Computed values

When cinnabar-type HgSe (+2.25% biaxial (0001) strain at constant perpendicular cell length) is calculated with PET-MAD-S 1.6+D3(BJ) (machine-learned potential), the strain-induced change in total energy is 3.675 meV atom⁻¹ and the average in-plane stress (tensile positive) is 0.895 GPa.
We ran SevenNet-0+D3(BJ) (machine-learned potential) on β-cristobalite SiO2 (space group I-42d) (+1.5% biaxial (001) strain at constant perpendicular cell length) and found that its strain-induced change in total energy is 0.840 meV atom⁻¹ and its average in-plane stress (tensile positive) is 0.614 GPa.